Simulation summary

Compound, Symmetry, Theory, Result
GeO₂, I4̄2d, r2SCAN, occupation n_4s per Ge atom 0.5; VBM-referenced center of mass of the occupied Ge 4s partial DOS -6.94 eV; occupation n_4p per Ge atom 0.9; VBM-referenced center of mass of the occupied Ge 4p partial DOS -3.47 eV; occupation n_2p per O atom 5.0; VBM-referenced center of mass of the occupied O 2p partial DOS -1.67 eV
C₇H₆K₃N₃O₄PbS₃, P2₁/m, r²SCAN+rVV10, occupation n_3p per K atom 6.0; VBM-referenced center of mass of the occupied K 3p partial DOS -11.97 eV; occupation n_6s per Pb atom 1.9; VBM-referenced center of mass of the occupied Pb 6s partial DOS -5.81 eV; occupation n_6p per Pb atom 1.0; VBM-referenced center of mass of the occupied Pb 6p partial DOS -2.89 eV
BaLaTe₂, P6₃/mmc, r²SCAN+rVV10, occupation n_5p per Ba atom 6.0; occupied Ba 5p band center relative to the Fermi level -14.70 eV; occupation n_5d per La atom 2.1; occupation n_4f per La atom 0.2; occupied La 4f band center relative to the Fermi level -2.48 eV; occupation n_5s per Te atom 1.7
Ti₄MoIn₃, P4/mmm, r2SCAN, occupation n_5p per In atom 2.4; occupied In 5p band center relative to the Fermi level -3.04 eV
AgCuIn₁₀S₁₆, P4̄m2, r2SCAN, occupation n_5p per In atom 1.5; occupation n_3p per S atom 4.7; VBM-referenced center of mass of the occupied S 3p partial DOS -2.96 eV
Ca₂Zn₅Si₃, P4mm, r2SCAN, occupation n_3d per Zn atom 10; occupied Zn 3d band center relative to the Fermi level -7.78 eV; occupation n_3p per Si atom 4.0; occupied Si 3p band center relative to the Fermi level -3.30 eV
C₉H₈N₂O₇S, P1̄, r²SCAN+rVV10, occupation n_2p per C atom 2.7; VBM-referenced center of mass of the occupied C 2p partial DOS -5.31 eV; occupation n_1s per H atom 0.5; VBM-referenced center of mass of the occupied H 1s partial DOS -6.70 eV; occupation n_2p per O atom 4.7; VBM-referenced center of mass of the occupied O 2p partial DOS -3.45 eV
Tl₃La₂BiSe₆, C2/m, r²SCAN+rVV10, occupation n_6s per Bi atom 2.0; VBM-referenced center of mass of the occupied Bi 6s partial DOS -10.52 eV; occupation n_6p per Bi atom 2.2; occupation n_4p per Se atom 4.6; VBM-referenced center of mass of the occupied Se 4p partial DOS -2.15 eV
GdNiB₅O₁₀, P2₁/c, r²SCAN+U, occupation n_5d per Gd atom 1.1; VBM-referenced center of mass of the occupied Gd 5d partial DOS -3.10 eV; occupation n_4f per Gd atom 7.1; VBM-referenced center of mass of the occupied Gd 4f partial DOS -2.44 eV; occupation n_3d per Ni atom 8.2; VBM-referenced center of mass of the occupied Ni 3d partial DOS -2.44 eV
Yb2RuH6, Fm-3m, r2SCAN, occupation n_1s per H atom 1.1; occupied H 1s band center relative to the Fermi level -5.96 eV
Cs₃WCl₈, Cmc2₁, r²SCAN+U+rVV10, occupation n_5p per Cs atom 6.0; VBM-referenced center of mass of the occupied Cs 5p partial DOS -6.72 eV; occupation n_5d per W atom 4.1; occupation n_3p per Cl atom 5.5; VBM-referenced center of mass of the occupied Cl 3p partial DOS -2.37 eV
Dy2CdGe2, P4/mbm, r2SCAN, occupation n_5d per Dy atom 2.3; occupied Dy 5d band center relative to the Fermi level -2.39 eV; occupation n_4d per Cd atom 9.9; occupied Cd 4d band center relative to the Fermi level -9.21 eV; occupation n_4s per Ge atom 1.4; occupied Ge 4s band center relative to the Fermi level -8.96 eV
Ag₂ZnSiO₄, Pc, r2SCAN, occupation n_4d per Ag atom 9.9; VBM-referenced center of mass of the occupied Ag 4d partial DOS -1.64 eV; occupation n_3d per Zn atom 9.9; VBM-referenced center of mass of the occupied Zn 3d partial DOS -4.65 eV; occupation n_3p per Si atom 0.9; VBM-referenced center of mass of the occupied Si 3p partial DOS -4.90 eV
Mg₆GaSn₅, P2/m, r2SCAN, occupation n_4s per Ga atom 1.7; occupied Ga 4s band center relative to the Fermi level -5.66 eV; occupation n_4p per Ga atom 2.7; occupied Ga 4p band center relative to the Fermi level -2.95 eV; occupation n_5s per Sn atom 1.7; occupied Sn 5s band center relative to the Fermi level -7.21 eV
Mg₂Ag₃Au₂, C2/m, r2SCAN, occupation n_4d per Ag atom 9.9; occupied Ag 4d band center relative to the Fermi level -5.06 eV; occupation n_5d per Au atom 9.8; occupied Au 5d band center relative to the Fermi level -4.78 eV
AgTiS₂, R3̄m, r2SCAN, occupation n_4d per Ag atom 9.8; occupied Ag 4d band center relative to the Fermi level -4.67 eV; occupation n_3d per Ti atom 2.8; occupied Ti 3d band center relative to the Fermi level -3.20 eV; occupation n_3p per S atom 4.7; occupied S 3p band center relative to the Fermi level -4.15 eV
Sc₄In₂CN, P3̄m1, r2SCAN, occupation n_2p per C atom 3.5; occupied C 2p band center relative to the Fermi level -2.15 eV; occupation n_2p per N atom 4.2; occupied N 2p band center relative to the Fermi level -4.08 eV
C18H32N4O4, P-1, r²SCAN+rVV10, occupation n_2p per N atom 3.9; VBM-referenced center of mass of the occupied N 2p partial DOS -4.94 eV
La₃Pd₃Au₂, P6̄2m, r2SCAN, occupation n_5d per Au atom 9.5; occupied Au 5d band center relative to the Fermi level -4.94 eV
SrAuScS₃, Pnma, r2SCAN, occupation n_5d per Au atom 9.6; VBM-referenced center of mass of the occupied Au 5d partial DOS -4.37 eV; occupation n_3d per Sc atom 1.6; occupation n_3p per S atom 5.0; VBM-referenced center of mass of the occupied S 3p partial DOS -3.21 eV
Rb2KAsO4, I-42m, r2SCAN, occupation n_4p per As atom 1.2; VBM-referenced center of mass of the occupied As 4p partial DOS -3.67 eV; occupation n_2p per O atom 5.1; VBM-referenced center of mass of the occupied O 2p partial DOS -1.46 eV
CaGaB₃O₇, Cmme, r2SCAN, occupation n_2p per O atom 5.0; VBM-referenced center of mass of the occupied O 2p partial DOS -3.10 eV
C22H30FeO4, P-1, r²SCAN+rVV10, occupation n_2p per O atom 4.4; VBM-referenced center of mass of the occupied O 2p partial DOS -4.93 eV
K₃AmSi₂O₇, Cmcm, r2SCAN, occupation n_3p per K atom 6.0; VBM-referenced center of mass of the occupied K 3p partial DOS -14.22 eV; occupation n_6d per Am atom 1.2; VBM-referenced center of mass of the occupied Am 6d partial DOS -4.73 eV; occupation n_5f per Am atom 6.2; VBM-referenced center of mass of the occupied Am 5f partial DOS -0.69 eV
Ba4Cu3TiO9, Pm-3n, r²SCAN+U, occupation n_5p per Ba atom 5.9; VBM-referenced center of mass of the occupied Ba 5p partial DOS -10.90 eV; occupation n_3d per Cu atom 9.3; VBM-referenced center of mass of the occupied Cu 3d partial DOS -4.11 eV; occupation n_3d per Ti atom 2.0; VBM-referenced center of mass of the occupied Ti 3d partial DOS -3.24 eV
Au₄InSn₃, P2/c, r2SCAN, occupation n_5d per Au atom 9.6; occupied Au 5d band center relative to the Fermi level -4.85 eV; occupation n_5s per In atom 1.5; occupied In 5s band center relative to the Fermi level -5.16 eV; occupation n_5p per In atom 1.9; occupied In 5p band center relative to the Fermi level -3.72 eV
Ba6PN2I3, C2/m, r²SCAN+rVV10, occupation n_5p per I atom 5.7; VBM-referenced center of mass of the occupied I 5p partial DOS -3.38 eV
NdPuN₂I, P2₁/m, r2SCAN, occupation n_5d per Nd atom 1.5; VBM-referenced center of mass of the occupied Nd 5d partial DOS -2.86 eV; occupation n_6d per Pu atom 1.7; VBM-referenced center of mass of the occupied Pu 6d partial DOS -3.19 eV; occupation n_5f per Pu atom 5.0; VBM-referenced center of mass of the occupied Pu 5f partial DOS -1.34 eV
Pt₆AuIn, P4/mmm, r2SCAN, occupation n_5p per In atom 2.1; occupied In 5p band center relative to the Fermi level -4.81 eV
Rh4Ir5, Immm, r2SCAN, occupation n_4d per Rh atom 8.1; occupied Rh 4d band center relative to the Fermi level -3.25 eV; occupation n_5d per Ir atom 7.8; occupied Ir 5d band center relative to the Fermi level -3.91 eV
Ca2InBiAs, P21/m, r²SCAN+rVV10, occupation n_5s per In atom 1.3; occupied In 5s band center relative to the Fermi level -5.92 eV; occupation n_5p per In atom 2.1; occupation n_6s per Bi atom 1.8; occupied Bi 6s band center relative to the Fermi level -10.96 eV; occupation n_6p per Bi atom 3.9
Zr₃Pt₁₂Ga, P4/mmm, r2SCAN, occupation n_4d per Zr atom 2.9; occupied Zr 4d band center relative to the Fermi level -3.92 eV; occupation n_5d per Pt atom 9.0; occupied Pt 5d band center relative to the Fermi level -3.67 eV; occupation n_4s per Ga atom 1.3; occupied Ga 4s band center relative to the Fermi level -6.93 eV